Simulation summary

Within DFT-PBEsol, V3W5 (Im-3m) is found to have a bulk modulus of 281 GPa.
BaCaMg (I4mm) (+1% biaxial strain in the (110) plane) was studied in MS1, where its volume equals 43.4 Å³/atom.
Within r²SCAN+D3(BJ), YClBr2 (C2/m) (+0.75% biaxial strain in the (001) plane) is found to have a volume of 34.2 Å³/atom.
Within DFT-r2SCAN, TaW3Si8 (tantalum tungsten silicide) (Pmmm) is found to have a volume of 13.7 Å³/atom.
SnSiGe2 (R3m) (biaxially strained by +3% in the (0001) plane, cell otherwise fixed) was studied in DFT-HSE06, where its calculated band gap equals 0.00 eV.
Within DFT-PBEsol, intermetallic Fe7Al2 (P-3m1) (biaxially strained by +3.6% in the (0001) plane) (remark: without LO-TO splitting) is found to have a highest zone-center phonon frequency of 358 cm-1.
ZrTi4C5 (zirconium titanium carbide) (I4/m) was studied in SCAN (remark: doubtful: it includes the strain energy of another functional's geometry), where its formation energy equals -0.97 eV/atom.
Gd3CuO6 (gadolinium copper oxide) (P-1) was studied in TM (remark: doubtful: it includes the strain energy of another functional's geometry), where its formation energy equals -2.83 eV/atom.
Within DFT-r2SCAN, intermetallic Fe2CoPd2Ni (P4mm) is found to have a lowest optical phonon at the zone centre (negative if imaginary) of 81.11 cm⁻¹.
intermetallic LaCoZn (P-6m2) (in the LaIrZn lattice) was studied in DFT-r2SCAN, where its mean distance to the nearest neighbour equals 2.741 Å and its mean distance from the Co site to its 3 nearest neighbours equals 2.501 Å.
TiGe (P4/mmm) was studied in OFR2, where its density of states within about 0.2 eV of the Fermi level equals 0.541 states/eV per atom.
BaTiN2 (I-42d) was studied in DFT-PBEsol, where its elastic Debye temperature equals 333.0 K.
Within revTPSS, Ca2AuBi (Fm-3m) (-1.5% biaxial strain in the (001) plane) is found to have an energy relative to the unstrained cell of 4.198 meV/atom and a mean in-plane stress, positive in tension of -1.612 GPa.
Within DFT-PBEsol, fluorite-type strontium chloride (Fm-3m) (biaxially strained by +2.4% in the (111) plane) (remark: without LO-TO splitting) is found to have a highest zone-center phonon frequency of 178 cm-1.
Within DFT (LDA), Pt2NiPdSi2 (platinum nickel palladium silicide) (P-4m2) is found to have a calculated band gap of 0.00 eV.
CaCu2AlS4 (calcium copper aluminum sulfide) (I-42m) (in the CaAg2AlS4 lattice) was studied in PBEsol+D3(BJ)+SOC, where its calculated band gap equals 0.00 eV.
FrAu3S2 (francium gold sulfide) (P-3m1) was studied in PET-MAD-S 1.6 (machine-learned potential), where its volume equals 31.0 Å³/atom.
Rb3Sc2AlSb3H3 (R3) was studied in DFT-PBEsol, where its transverse speed of sound in a polycrystal equals 1.553 km/s and its elastic Debye temperature equals 168.9 K.
Mo2InGaO6 (Pm) was studied in HSE12s, where its net magnetic moment equals 0.40 μB/atom.
Within DFT-PBEsol, intermetallic Nb3Sc2Zn (P4/mmm) (remark: without LO-TO splitting) is found to have a highest zone-center phonon frequency of 218 cm-1.
SrZrSi2O7 (C2) was studied in DFT-r2SCAN, where its density equals 4.056 g/cm³, its mean distance to the nearest neighbour equals 1.734 Å, its lattice constant a equals 7.035 Å, its lattice constant b equals 8.759 Å, its lattice constant c equals 4.684 Å and its β of the conventional cell equals 100.1 °.
Within DFT-PBEsol, MoSi2-type Ti2Pd (I4/mmm) (+0.75% biaxial strain in the (110) plane) (remark: without LO-TO splitting) is found to have a highest zone-center phonon frequency of 314 cm-1.
Within GLLB-SC, dipotassium ditelluride (Pbam) is found to have a calculated smallest direct gap of 1.698 eV.
NaSr2O6I (R-3) was studied in DFT (LDA), where its lowest optical phonon at the zone centre (negative if imaginary) equals 53.46 cm⁻¹.